Relaxed structures from a DFT study of an O vacancy near the interface of amorphous SiO2 on β-Ga2O3(-201)

They can include metastable forms and reference structures, such as a clean host or a free molecule. Learned potentials proposed many of the starting structures, and made any amorphous part.

A reaction's end (Ga60H2O155Si33), relaxed in HSE06:
250
Lattice="10.5862 0 0 0.3246 10.5813 0 0 0 27.0751" pbc="T T T"
Ga 4.1 6.842 0.304
Ga 7.991 0.6 0.374
Ga 10.254 2.904 0.663
Ga 1.75 4.773 0.693
O 9.773 1.123 0.845
O 3.503 5.173 0.831
O 5.816 7.181 0.918
O 8.04 9.406 0.902
O 1.421 3.035 1.11
O 8.968 6.549 1.056
O 2.068 0.336 1.214
Ga 6.373 8.843 1.337
O 10.76 8.898 1.27
O 6.935 1.643 1.413
O 3.031 8.005 1.384
O 4.111 2.383 1.488
O 6.285 4.478 1.475
O 5.131 10.113 1.538
O 9.059 3.871 1.589
O 0.824 5.989 1.688
Ga 4.547 4.092 2.219
Ga 0.141 0.084 2.282
Ga 5.312 1.217 2.344
Ga 7.431 3.235 2.309
Ga 6.57 6.107 2.341
Ga 9.028 8.466 2.277
Ga 2.467 2.099 2.406
Ga 1.481 7.55 2.43
Ga 3.518 9.613 2.422
Ga 9.682 5.472 2.545
O 7.193 8.008 2.98
O 0.776 1.534 3.303
O 1.7 9.314 3.331
O 9.517 10.06 3.261
O 2.964 3.688 3.388
O 5.062 5.683 3.385
O 10.027 7.289 3.419
O 3.47 0.746 3.465
O 5.775 2.87 3.466
O 7.943 5.327 3.458
O 6.36 0.099 3.642
O 8.525 2.275 3.658
O 10.713 4.38 3.733
O 4.531 8.536 3.678
O 2.312 6.532 3.788
Ga 8.026 0.604 4.176
Ga 10.219 2.686 4.202
Ga 1.836 4.818 4.24
Ga 4.034 6.873 4.267
Ga 6.184 9.048 4.263
Ga 1.532 9.406 5.229
Ga 3.404 0.919 5.311
Ga 5.59 3.057 5.277
Ga 7.767 5.208 5.3
Ga 9.928 7.306 5.288
O 1.022 7.753 5.849
O 3.208 9.82 5.842
O 5.088 1.383 5.877
O 7.277 3.536 5.868
O 9.457 5.633 5.887
O 0.046 0.021 6.016
O 6.573 6.389 6.035
O 8.716 8.492 5.995
O 7.886 0.7 6.052
O 2.254 2.123 6.091
O 10.09 2.797 6.073
O 4.434 4.228 6.093
O 1.682 4.896 6.102
O 3.841 7.005 6.108
O 6.007 9.141 6.083
Ga 9.376 10.026 7.032
Ga 6.082 0.342 7.136
Ga 0.688 1.545 7.083
Ga 8.29 2.442 7.082
Ga 2.889 3.648 7.126
Ga 10.5 4.526 7.105
Ga 5.043 5.764 7.103
Ga 2.078 6.645 7.085
Ga 7.188 7.904 7.099
Ga 4.221 8.78 7.115
O 9.486 1.21 8.092
O 3.272 5.396 8.134
O 0.527 6.065 8.107
O 5.427 7.523 8.091
O 2.668 8.185 8.099
O 7.598 9.656 8.078
O 4.835 10.333 8.109
O 6.76 1.863 8.165
O 1.095 3.3 8.158
O 8.936 3.939 8.161
O 10.396 8.934 8.233
O 1.691 0.471 8.318
O 6.077 4.7 8.34
O 8.235 6.794 8.288
O 3.912 2.591 8.388
Ga 9.93 7.258 8.803
Ga 1.494 9.377 8.836
Ga 7.758 5.129 8.906
Ga 3.365 0.924 8.971
Ga 5.588 3.039 8.988
Ga 9.341 1.317 9.941
Ga 5.25 7.633 9.945
Ga 0.951 3.397 10.034
Ga 3.135 5.491 9.992
Ga 7.418 9.778 9.953
O 6.971 8.049 10.386
O 9.139 10.222 10.384
O 4.819 5.946 10.53
O 0.412 1.745 10.573
O 2.628 3.846 10.619
O 9.814 7.275 10.652
O 4.17 8.86 10.701
O 1.296 9.389 10.668
O 5.943 0.322 10.783
O 3.14 1.109 10.785
O 5.611 3.191 10.846
O 7.631 5.175 10.786
O 2.006 6.72 10.763
O 10.339 4.534 10.918
O 8.298 2.248 11.279
Ga 7.993 7.015 11.557
Ga 10.202 9.159 11.59
Ga 0.456 6.147 11.684
Ga 2.636 8.343 11.711
Ga 5.774 4.883 11.841
Ga 1.483 0.685 11.907
Ga 4.658 10.404 11.947
Ga 6.423 1.737 11.97
Ga 3.56 2.755 11.997
Ga 8.764 4.093 11.986
O 8.624 8.616 12.418
O 10.373 0.146 12.62
O 6.403 6.476 12.726
O 2.926 9.964 12.671
O 4.758 1.533 12.779
O 4.202 4.378 12.836
O 0.69 7.858 12.804
O 1.934 2.283 12.923
O 8.989 5.923 12.883
Ga 9.088 1.347 12.97
O 1.381 5.119 13.011
O 3.558 7.235 13.003
O 6.978 3.723 13.165
O 5.725 9.32 13.166
O 7.463 0.637 13.331
O 9.678 3.049 13.347
Ga 3.06 5.605 13.556
Ga 5.241 7.637 13.62
Ga 0.827 3.493 13.737
Ga 7.509 9.328 13.695
Si 8.332 6.656 14.295
Si 0.523 7.895 14.433
Si 6.983 3.931 14.815
O 0.82 9.389 14.941
O 9.724 7.237 14.954
O 7.765 5.338 15.121
O 1.611 6.872 15.053
O 0.775 4.17 15.441
O 4.97 7.3 15.377
O 7.653 2.611 15.504
O 5.497 4.026 15.487
O 9.275 0.479 15.597
O 3.144 5.206 15.631
Si 1.49 5.506 15.929
Si 0.504 10.51 16.054
O 1.16 1.225 16.187
Si 8.11 1.335 16.376
O 3.251 2.843 16.424
Si 4.185 4.149 16.396
H 8.738 8.444 16.617
Si 4.894 8.086 16.741
O 3.913 9.398 16.813
O 6.871 0.428 16.901
O 6.4 8.565 17.148
Si 2.102 2.054 17.243
H 9.107 8.677 17.211
O 0.926 5.931 17.352
O 0.611 9.704 17.434
O 8.91 1.788 17.694
O 4.498 4.628 17.916
O 4.282 7.183 17.958
Si 6.751 9.881 18.011
O 2.96 1.066 18.157
O 8.041 4.172 18.192
O 1.281 2.981 18.295
Si 3.8 10.144 18.261
Si 10.773 6.293 18.744
O 9.153 6.423 18.732
Si 4.88 5.956 18.801
O 6.479 6.182 18.832
O 5.346 10.213 18.8
Si 8.437 2.765 18.867
Si 1.024 9.261 18.926
Si 7.892 5.49 19.118
O 7.954 9.624 19.074
O 0.752 7.706 19.22
O 2.615 9.458 19.154
O 7.092 2.199 19.579
Si 0.632 3.484 19.703
O 0.592 5.099 19.736
O 9.715 2.899 19.839
O 10.556 10.117 19.826
O 4.298 5.936 20.311
Si 9.014 9.843 20.288
O 7.894 4.993 20.653
O 1.413 3.067 21.029
Si 6.966 1.571 21.078
O 8.159 0.502 21.155
O 5.528 0.871 21.31
O 9.108 8.588 21.306
O 3.341 10.285 21.727
Si 4.386 5.614 21.917
Si 7.292 4.376 22.027
O 3.557 2.306 22.127
O 7.316 2.762 22.101
O 5.729 4.751 22.147
Si 4.153 0.826 22.164
Si 2.35 3.342 22.31
O 3.034 4.804 22.311
O 0.896 8.801 22.525
Si 9.837 8.67 22.759
Si 2.174 9.791 22.807
O 4.507 6.889 22.91
O 8.259 4.939 23.178
O 1.194 0.601 23.262
O 9.299 10.009 23.507
O 9.328 7.355 23.556
O 4.531 0.55 23.71
O 1.493 3.096 23.69
O 3.057 9.21 24.023
Si 8.27 6.246 24.127
O 6.735 6.673 24.235
Si 0.944 1.725 24.37
Si 5.221 7.201 24.366
O 5.525 8.785 24.615
Si 4.398 9.909 24.642
O 9.955 1.605 24.733
Si 9.015 0.258 24.891
O 8.713 5.832 25.605
O 4.297 6.702 25.576
O 7.699 0.75 25.652
O 1.699 1.417 25.783
O 9.924 9.713 25.921
O 4.085 10.455 26.133
O 0.229 7.239 26.311
O 1.797 9.378 26.328
Si 2.261 0.166 26.663
O 10.695 4.642 26.716
Si 0.367 8.787 26.698
Si 9.783 6.051 26.772

A reaction's end (Ga60H2O155Si33), relaxed in HSE06:
250
Lattice="10.5862 0 0 0.3246 10.5813 0 0 0 27.0751" pbc="T T T"
Ga 4.093 6.855 0.295
Ga 7.986 0.619 0.365
Ga 10.246 2.923 0.664
Ga 1.743 4.788 0.697
O 9.764 1.143 0.844
O 3.494 5.191 0.833
O 5.807 7.202 0.91
O 8.032 9.426 0.896
O 1.413 3.05 1.111
O 8.96 6.573 1.06
O 2.063 0.341 1.21
Ga 6.364 8.865 1.33
O 10.757 8.909 1.27
O 6.924 1.665 1.399
O 3.026 8.018 1.38
O 4.098 2.404 1.483
O 6.272 4.502 1.468
O 5.122 10.133 1.534
O 9.049 3.896 1.583
O 0.814 6.006 1.688
Ga 4.537 4.113 2.216
Ga 0.133 0.102 2.278
Ga 5.302 1.238 2.333
Ga 7.419 3.258 2.297
Ga 6.557 6.13 2.336
Ga 9.018 8.482 2.271
Ga 2.458 2.12 2.406
Ga 1.474 7.568 2.425
Ga 3.508 9.632 2.417
Ga 9.67 5.495 2.549
O 7.181 8.031 2.974
O 0.764 1.552 3.301
O 1.69 9.333 3.326
O 9.505 10.079 3.252
O 2.952 3.71 3.391
O 5.051 5.705 3.385
O 10.015 7.31 3.42
O 3.457 0.767 3.458
O 5.761 2.895 3.453
O 7.93 5.353 3.453
O 6.348 0.123 3.631
O 8.513 2.297 3.645
O 10.701 4.401 3.73
O 4.519 8.558 3.676
O 2.3 6.555 3.789
Ga 8.014 0.626 4.161
Ga 10.204 2.707 4.195
Ga 1.822 4.842 4.242
Ga 4.022 6.897 4.267
Ga 6.173 9.072 4.256
Ga 1.519 9.429 5.22
Ga 3.387 0.948 5.301
Ga 5.566 3.094 5.261
Ga 7.745 5.244 5.293
Ga 9.911 7.334 5.287
O 7.254 3.57 5.849
O 1.002 7.784 5.85
O 3.191 9.85 5.835
O 5.069 1.42 5.861
O 9.435 5.663 5.883
O 0.029 0.043 6
O 7.869 0.727 6.035
O 6.555 6.43 6.025
O 8.7 8.521 5.991
O 2.233 2.154 6.075
O 10.066 2.824 6.065
O 4.411 4.266 6.081
O 1.652 4.933 6.104
O 3.822 7.043 6.108
O 5.996 9.177 6.075
Ga 9.36 10.051 7.016
Ga 6.067 0.373 7.112
Ga 0.67 1.57 7.06
Ga 8.27 2.479 7.058
Ga 2.863 3.685 7.11
Ga 10.47 4.568 7.113
Ga 5.023 5.806 7.093
Ga 2.044 6.685 7.094
Ga 7.172 7.941 7.097
Ga 4.198 8.813 7.113
O 9.468 1.224 8.06
O 6.741 1.901 8.132
O 1.069 3.327 8.143
O 8.904 3.976 8.147
O 3.243 5.432 8.123
O 0.486 6.116 8.121
O 5.417 7.566 8.087
O 2.639 8.226 8.098
O 7.583 9.698 8.075
O 4.814 10.373 8.083
O 1.661 0.502 8.312
O 6.062 4.746 8.318
O 8.213 6.839 8.297
O 10.362 8.977 8.257
O 3.886 2.627 8.366
Ga 3.345 0.956 8.947
Ga 5.568 3.08 8.941
Ga 7.737 5.175 8.911
Ga 9.893 7.308 8.854
Ga 1.465 9.411 8.855
Ga 9.332 1.326 9.886
Ga 5.252 7.677 9.943
Ga 7.377 9.844 9.942
Ga 0.938 3.418 10.012
Ga 3.108 5.532 9.976
O 6.96 8.119 10.421
O 4.79 5.992 10.502
O 9.088 10.266 10.457
O 0.383 1.771 10.575
O 2.609 3.882 10.604
O 4.138 8.911 10.645
O 5.887 0.424 10.698
O 1.976 6.772 10.73
O 9.755 7.352 10.717
O 1.238 9.422 10.692
O 3.094 1.141 10.756
O 5.592 3.276 10.793
O 10.343 4.608 10.837
O 7.613 5.247 10.788
O 8.324 2.366 11.128
Ga 0.448 6.188 11.663
Ga 7.916 7.1 11.689
Ga 2.621 8.39 11.671
Ga 10.121 9.166 11.679
Ga 5.735 4.935 11.825
Ga 1.453 0.687 11.887
Ga 6.365 1.873 11.886
Ga 8.778 4.145 11.874
Ga 4.629 10.468 11.881
Ga 3.499 2.805 11.998
O 8.553 8.637 12.629
O 2.917 9.994 12.65
O 10.349 0.169 12.653
O 4.716 1.591 12.729
O 6.337 6.518 12.675
Ga 9.112 1.458 12.774
O 4.166 4.428 12.828
O 0.646 7.842 12.832
O 1.896 2.296 12.91
O 8.999 5.866 12.903
O 1.373 5.138 12.97
O 3.533 7.286 12.96
O 5.724 9.373 13.045
O 7.45 0.863 13.094
O 6.923 3.674 13.134
O 9.671 3.121 13.268
Ga 3.034 5.667 13.555
Ga 5.213 7.716 13.551
Ga 0.814 3.527 13.714
Ga 7.438 9.724 13.675
Si 8.539 6.281 14.45
Si 0.564 7.821 14.464
H 7.478 7.251 14.627
Si 7.002 3.71 14.791
O 1.713 6.802 15.014
O 0.869 9.306 14.973
O 9.826 7.083 15.056
O 8.023 4.924 15.178
H 7.553 9.458 15.164
O 5.011 7.344 15.307
O 7.573 2.335 15.437
O 0.804 4.163 15.431
O 5.545 3.941 15.502
O 9.301 0.345 15.686
O 3.204 5.145 15.677
Si 1.564 5.461 15.952
Si 0.52 10.385 16.121
O 1.215 1.063 16.313
Si 8.115 1.187 16.424
O 3.271 2.762 16.433
Si 4.228 4.057 16.413
Si 4.956 8.036 16.724
O 3.993 9.358 16.842
O 6.88 0.357 17.062
O 6.468 8.45 17.18
Si 2.176 1.945 17.302
O 0.992 5.931 17.357
O 0.548 9.497 17.459
O 8.932 1.769 17.678
O 4.554 4.529 17.935
O 4.321 7.079 17.887
Si 6.792 9.742 18.088
O 3.103 1.014 18.218
O 8.088 4.138 18.202
O 1.338 2.88 18.331
Si 3.862 10.063 18.308
O 9.191 6.396 18.704
Si 4.917 5.886 18.784
O 6.513 6.129 18.842
Si 0.223 6.239 18.752
Si 8.462 2.722 18.865
O 5.389 10.029 18.9
Si 1.036 9.162 18.957
Si 7.937 5.459 19.12
O 2.626 9.401 19.14
O 8.031 9.461 19.093
O 0.802 7.615 19.317
O 7.113 2.17 19.579
Si 0.655 3.403 19.713
O 0.598 5.014 19.71
O 9.739 2.818 19.845
O 10.599 10.054 19.858
O 4.32 5.908 20.291
Si 9.055 9.771 20.311
O 7.958 4.972 20.66
O 8.167 0.447 21.133
Si 6.994 1.539 21.075
O 1.429 3.022 21.053
O 5.551 0.853 21.317
O 9.142 8.535 21.348
O 3.359 10.266 21.735
Si 4.416 5.59 21.898
Si 7.33 4.351 22.022
O 3.586 2.286 22.143
O 7.357 2.733 22.094
O 5.765 4.73 22.119
Si 4.177 0.804 22.172
Si 2.378 3.321 22.317
O 3.064 4.781 22.296
O 0.917 8.78 22.562
Si 9.86 8.644 22.799
Si 2.194 9.775 22.82
O 4.528 6.864 22.897
O 8.278 4.917 23.189
O 1.219 0.589 23.271
O 9.315 9.998 23.517
O 9.344 7.337 23.603
O 4.557 0.526 23.716
O 1.521 3.089 23.7
O 3.079 9.191 24.031
Si 8.275 6.222 24.142
O 6.739 6.645 24.232
Si 0.962 1.719 24.372
Si 5.227 7.181 24.361
O 5.541 8.762 24.624
O 9.97 1.607 24.724
Si 4.418 9.89 24.651
Si 9.024 0.266 24.89
O 7.705 0.767 25.641
O 8.697 5.812 25.627
O 4.294 6.689 25.567
O 1.712 1.414 25.787
O 9.923 9.732 25.935
O 4.093 10.44 26.137
O 10.8 7.249 26.309
O 1.797 9.376 26.324
Si 2.267 0.16 26.662
O 10.694 4.655 26.72
Si 0.364 8.795 26.7
Si 9.775 6.06 26.78

A reaction's end (Ga60O155Si33), relaxed in HSE06:
248
Lattice="10.5862 0 0 0.3246 10.5813 0 0 0 27.0751" pbc="T T T"
Ga 4.101 6.841 0.311
Ga 7.993 0.603 0.378
Ga 10.256 2.906 0.671
Ga 1.752 4.774 0.701
O 9.774 1.125 0.848
O 3.505 5.174 0.842
O 5.817 7.183 0.924
O 8.042 9.408 0.904
O 1.423 3.037 1.121
O 8.971 6.55 1.058
O 2.074 0.335 1.219
Ga 6.374 8.846 1.34
O 10.76 8.903 1.27
O 6.936 1.645 1.418
O 3.033 8.005 1.391
O 4.112 2.386 1.497
O 6.285 4.48 1.484
O 5.132 10.116 1.542
O 9.06 3.872 1.596
O 0.825 5.99 1.696
Ga 4.549 4.095 2.229
Ga 0.141 0.086 2.287
Ga 7.432 3.237 2.316
Ga 6.57 6.11 2.349
Ga 9.03 8.469 2.28
Ga 5.313 1.219 2.351
Ga 2.469 2.101 2.415
Ga 1.482 7.551 2.437
Ga 3.519 9.615 2.428
Ga 9.683 5.474 2.55
O 7.194 8.012 2.984
O 0.776 1.535 3.31
O 1.699 9.316 3.336
O 9.516 10.062 3.265
O 2.966 3.689 3.4
O 5.063 5.686 3.395
O 10.027 7.293 3.424
O 3.47 0.748 3.473
O 5.776 2.873 3.474
O 7.945 5.332 3.466
O 6.361 0.102 3.648
O 8.526 2.277 3.666
O 10.713 4.383 3.74
O 4.531 8.539 3.685
O 2.313 6.534 3.796
Ga 8.027 0.606 4.183
Ga 10.219 2.688 4.211
Ga 1.836 4.82 4.249
Ga 4.034 6.876 4.276
Ga 6.184 9.051 4.269
Ga 1.53 9.411 5.236
Ga 3.402 0.924 5.32
Ga 5.589 3.062 5.285
Ga 7.767 5.213 5.308
Ga 9.926 7.311 5.294
O 3.205 9.825 5.85
O 5.087 1.388 5.885
O 7.277 3.541 5.876
O 9.457 5.638 5.894
O 1.02 7.758 5.855
O 0.044 0.026 6.024
O 6.572 6.394 6.042
O 8.714 8.496 6.001
O 7.885 0.705 6.059
O 2.252 2.127 6.102
O 10.088 2.802 6.082
O 4.434 4.232 6.104
O 1.68 4.901 6.111
O 3.839 7.009 6.116
O 6.005 9.145 6.09
Ga 9.373 10.03 7.04
Ga 6.08 0.346 7.144
Ga 0.684 1.551 7.094
Ga 8.289 2.448 7.091
Ga 2.886 3.654 7.137
Ga 10.497 4.532 7.116
Ga 5.043 5.77 7.113
Ga 2.075 6.651 7.093
Ga 7.188 7.909 7.107
Ga 4.219 8.784 7.122
O 9.484 1.216 8.101
O 3.268 5.402 8.143
O 0.525 6.071 8.119
O 5.425 7.528 8.098
O 2.666 8.19 8.108
O 7.596 9.66 8.085
O 4.832 10.339 8.116
O 6.758 1.868 8.173
O 1.09 3.308 8.17
O 8.934 3.944 8.173
O 10.393 8.937 8.241
O 1.687 0.477 8.328
O 8.235 6.797 8.295
O 3.911 2.598 8.398
O 6.079 4.708 8.352
Ga 9.928 7.264 8.818
Ga 1.491 9.381 8.846
Ga 7.76 5.136 8.923
Ga 3.362 0.93 8.978
Ga 5.587 3.046 8.995
Ga 9.335 1.326 9.951
Ga 0.939 3.41 10.048
Ga 3.123 5.498 10
Ga 5.248 7.635 9.953
Ga 7.418 9.777 9.962
O 6.969 8.048 10.388
O 9.138 10.228 10.386
O 4.81 5.949 10.533
O 0.405 1.754 10.584
O 2.619 3.854 10.629
O 9.807 7.283 10.667
O 4.168 8.862 10.711
O 1.29 9.391 10.678
O 5.941 0.321 10.79
O 3.136 1.115 10.793
O 7.634 5.184 10.805
O 1.996 6.726 10.78
O 5.614 3.197 10.853
O 10.33 4.543 10.944
O 8.291 2.251 11.296
Ga 7.983 7.026 11.583
Ga 10.194 9.165 11.599
Ga 0.446 6.159 11.708
Ga 2.632 8.35 11.718
Ga 5.77 4.889 11.844
Ga 1.476 0.691 11.916
Ga 6.421 1.736 11.972
Ga 3.554 2.76 12.004
Ga 8.753 4.107 12.017
Ga 4.652 10.41 11.955
O 8.605 8.64 12.416
O 10.366 0.152 12.626
O 6.385 6.488 12.713
O 2.92 9.971 12.676
O 4.757 1.541 12.783
O 4.2 4.382 12.841
O 0.662 7.863 12.827
O 1.931 2.286 12.935
O 8.986 5.958 12.928
Ga 9.082 1.351 12.982
O 1.378 5.124 13.024
O 3.541 7.245 13.021
O 6.988 3.752 13.182
O 5.712 9.331 13.18
O 7.455 0.646 13.35
O 9.674 3.053 13.361
Ga 3.059 5.607 13.562
Ga 5.232 7.642 13.616
Ga 0.823 3.498 13.745
Ga 7.496 9.336 13.707
Si 8.323 6.702 14.338
Si 0.506 7.918 14.459
Si 6.989 3.957 14.832
O 0.86 9.411 14.938
O 9.684 7.338 15.023
O 1.57 6.87 15.07
O 7.758 5.371 15.15
O 4.989 7.271 15.37
O 7.661 2.633 15.515
O 5.495 4.034 15.494
O 0.763 4.165 15.453
O 9.291 0.49 15.593
O 3.137 5.215 15.625
Si 1.481 5.5 15.938
Si 0.499 10.488 16.079
O 1.186 1.167 16.288
Si 8.122 1.346 16.368
O 3.234 2.865 16.429
Si 4.18 4.163 16.397
Si 4.952 8.081 16.722
O 3.989 9.41 16.776
O 6.891 0.419 16.88
O 6.479 8.537 17.095
Si 2.146 2.037 17.291
O 0.948 5.911 17.377
O 0.495 9.605 17.42
O 8.918 1.788 17.693
O 4.492 4.651 17.915
O 4.33 7.213 17.96
Si 6.806 9.847 17.977
O 3.09 1.085 18.163
O 8.083 4.184 18.191
Si 3.859 10.137 18.232
O 1.317 2.943 18.351
O 9.171 6.446 18.732
Si 4.896 5.969 18.803
O 6.497 6.174 18.84
Si 0.203 6.286 18.761
O 5.404 10.144 18.791
Si 8.447 2.768 18.864
Si 1.022 9.237 18.903
O 8.04 9.583 19
Si 7.918 5.499 19.12
O 2.615 9.477 19.064
O 0.796 7.684 19.252
O 7.086 2.218 19.56
Si 0.633 3.466 19.733
O 9.717 2.875 19.849
O 0.578 5.081 19.751
O 10.595 10.112 19.832
O 4.305 5.951 20.311
Si 9.042 9.832 20.257
O 7.922 4.994 20.653
O 8.144 0.488 21.101
Si 6.962 1.571 21.051
O 1.398 3.065 21.071
O 5.519 0.881 21.286
O 9.119 8.589 21.294
O 3.333 10.288 21.715
Si 4.397 5.615 21.914
Si 7.305 4.37 22.018
O 3.56 2.305 22.143
O 7.326 2.753 22.083
O 5.742 4.75 22.128
Si 4.153 0.824 22.155
Si 2.357 3.344 22.333
O 3.047 4.804 22.311
O 0.892 8.81 22.533
Si 9.831 8.676 22.755
Si 2.173 9.796 22.806
O 4.517 6.884 22.915
O 8.261 4.933 23.18
O 1.207 0.61 23.271
O 9.318 7.361 23.548
O 9.288 10.018 23.498
O 4.548 0.531 23.692
O 1.508 3.104 23.719
O 3.061 9.209 24.015
Si 8.272 6.243 24.126
O 6.736 6.663 24.245
Si 0.947 1.729 24.382
Si 5.223 7.193 24.375
O 5.525 8.776 24.629
Si 4.402 9.905 24.638
O 9.955 1.607 24.73
Si 9.016 0.259 24.888
O 8.725 5.832 25.602
O 4.296 6.692 25.582
O 7.702 0.748 25.656
O 1.692 1.418 25.799
O 9.934 9.711 25.91
O 4.087 10.465 26.123
O 0.234 7.239 26.316
O 1.805 9.376 26.333
Si 2.265 0.166 26.668
O 10.697 4.642 26.724
Si 0.372 8.789 26.699
Si 9.788 6.052 26.774
